Crystal	Space group	Functional	Density [g/cm³]	Mean distance to the nearest neighbour [Å]	Mean distance from Co to its 8 nearest neighbours [Å]	Mean distance from Cu to its 8 nearest neighbours [Å]
Mn-Co-Cu-Al compound MnCoCuAl	F-43m	PBEsol	7.185	2.485	2.485	2.485